First-principles data

Pt2AgHg2 [I4/mmm] | PBEsol | magnetic moment 0.00 μB/atom
Rb2CdO2 [P21/c] | r²SCAN | magnetic moment 0.00 μB/atom
NdTiO2N [P212121] | HSE06+D3 (remark: 4f moments left out) | magnetic moment 0.00 μB/atom
Ac2CoSi [P-6m2] | r²SCAN+rVV10 (remark: the magnetic order is undecided) | magnetic moment 0.00 μB/atom
LuRh [Pm-3m] | r²SCAN | magnetic moment 0.00 μB/atom
TeSeO4 [P21] | r²SCAN+rVV10 | magnetic moment 0.00 μB/atom
GaTeBr [Pnnm] | r²SCAN+rVV10 | magnetic moment 0.00 μB/atom
CaBAsO5 [C2/c] | r²SCAN | magnetic moment 0.00 μB/atom